First-principles data

crystal	case	method	remark	result
conversion of SiF₃(OSiH₃) and H₃PO₄ to SiF₃(OP(O)(OH)₂) and SiH₃(OH) in aqueous medium	purely implicit solvation in pure water, undissociated molecules at 1 M	ωB97M-V/C-PCM//B3LYP-D4	checked against only a few measurements	free energy of reaction ΔGr (T = 25 °C) 27.4 kJ/mol
reaction in water with H₂O and Ti(OH)₃(OTiF(OH)₂) as reactants and TiF(OH)₃ and Ti(OH)₄ as products	purely implicit solvation in pure water, undissociated molecules at 1 M	ωB97M-V/SMD//B3LYP-D4	checked against only a few measurements	free energy of reaction ΔGr (T = 25 °C) 6.9 kJ/mol; electronic energy change of the reaction 40.6 kJ/mol
formation of AsH₃ and GaF(OH)₂(H₂O) from HF and Ga(OH)₂(AsH₂)(H₂O) in aqueous solution	purely implicit solvation in pure water, undissociated molecules at 1 M	LC-ωPBE-D3(BJ)/SMD//B3LYP-D4	checked against only a few measurements; the continuum hydrates HF too weakly	free energy of reaction ΔGr (T = 25 °C) -45.8 kJ/mol
the aqueous reaction H2O + H16OSi10 (SMILES O[SiH]1[SiH]2[SiH2][SiH]3[SiH2][SiH]([SiH2]2)[SiH2][SiH]1[SiH2]3) → H16O2Si10 (SMILES O[Si]1(O)[SiH]2[SiH2][SiH]3[SiH2][SiH]([SiH2]2)[SiH2][SiH]1[SiH2]3) + H2	undissociated molecules at 1 mol/L in pure water, no explicit solvent	ωB97M-V/SMD//B3LYP-D4	checked against only a few measurements	free energy of reaction ΔGr (T = 25 °C) -74.9 kJ/mol; electronic energy change of the reaction -62.3 kJ/mol